DFT results

[DFT (PBE)] ZnMnTe₂(11-20) surface (space group R3m), 6.5 Å film (remark: not the ground state): electron affinity = 4.36 eV